Simulation summary

When ordered Sn0.5Ge0.5O2(100) (I-4m2) (5.8-Å-thick slab) is calculated with r²SCAN, the surface energy is 0.99 J/m^2.
We ran LDA on Fe1 Ni1 Pt2 (P4/mmm) (remark: not the ground state) and found that its density of states within about 0.4 eV of the Fermi energy is 1.021 states/eV per atom, its degree of spin polarisation around E_F is -39.30 % and its maximum site-projected spin moment is 3.010 Bohr magnetons.
When Au1 Zr2(100) (I4/mmm) (5.0-Å-thick slab) is calculated with r²SCAN, the density of states within about 0.2 eV of the Fermi energy is 1.300 states/eV per atom.
We ran PET-OMat-S (machine-learned potential) on La2AlFeO6 (P4/mmm) and found that its mean atomic volume is 11.2 Å^3/atom.
We ran GGA-PBEsol on fluorite-type CoSi2(311) (9.6-Å-thick slab) and found that its surface energy is 2.35 J/m^2.
We ran LDA on Ga1 Li2 P1 Te1(110) (P4/mmm) (10.1-Å-thick slab) and found that its E_vac − E_F is 4.78 eV.
When ordered Ga0.25Al0.75P0.5Sb0.5(11-20) (R3m) (6.2-Å-thick slab) is calculated with GGA-PBE, the ionization energy is 5.08 eV.
We ran PET-OMat-S (machine-learned potential) on Ni1 Si2(111) (Fm-3m) (15.6-Å-thick slab) and found that its surface energy is 1.10 J/m^2.
We ran GGA-PBE on a N dopant on an O site (site 3 of 8) in ordered YTa0.5Nb0.5O4 (P1) (1/16 substitution) and found that its net μ_spin per cell is 1 Bohr magnetons and its maximum site-projected spin moment is 0.677 Bohr magnetons.
When the (001) surface of AgReO4 (I41/a) (8.7 Å film) is calculated with PBE0@PBE, the electron affinity is 4.43 eV.
When Al6 Cu1 Ru2(100) (C2/m) (16.7-Å-thick slab) is calculated with r²SCAN, the mean nearest-neighbour (NN) spacing is 2.565 Å, the slab thickness d between the centres of the outermost atoms is 15.42 Å and the minimum interatomic distance is 2.481 Å.
We ran EAM (force field) on Co5 Fe2(100) (C2/m) (12.2-Å-thick slab) and found that its surface energy is 1.98 J/m^2.